DFT results

1. orthorhombic MgPd2In3 [Cmcm]: r2SCAN net spin moment 0.00 μB per atom
2. orthorhombic TlSrVO4 [P2_12_12_1]: r2SCAN net spin moment 0.00 μB per atom
3. Fe5AlSi4 [P21]: r2SCAN net spin moment 0.64 μB per atom
4. rhombohedral Sr7CaBi12O38 [R3]: r2SCANh net spin moment 0.00 μB per atom
5. orthorhombic Ti3CP [Cmcm]: r2SCAN net spin moment 0.00 μB per atom
6. monoclinic Ca5Pb2GaBr16 [Cm]: HSEsol net spin moment 0.00 μB per atom
7. orthorhombic Mn2RhSn3 [Cmmm]: r2SCAN net spin moment 0.00 μB per atom
8. La4Pd5Cu2 [P2/m]: r2SCAN net spin moment 0.00 μB per atom
9. orthorhombic MnFe2Ga3 [Cmmm]: r2SCAN net spin moment 0.00 μB per atom
10. Pd3Zn [I4/mmm]: r2SCAN net spin moment 0.00 μB per atom
11. LaMg6Zn4 [P-6m2]: r2SCAN net spin moment 0.00 μB per atom
12. LiAgInF5 [C2/c]: r2SCAN+rVV10 net spin moment 0.00 μB per atom
13. trigonal NiRh2Zn3 [P-3m1]: r2SCAN+rVV10 net spin moment 0.00 μB per atom
14. CsTaN2 [I-42d]: HSE06+D3 net spin moment 0.00 μB per atom
15. BiSc2O2 [I4/mmm]: r2SCAN net spin moment 0.00 μB per atom
16. tetragonal Be15Sn16BP32 [P-4]: r2SCAN net spin moment 0.00 μB per atom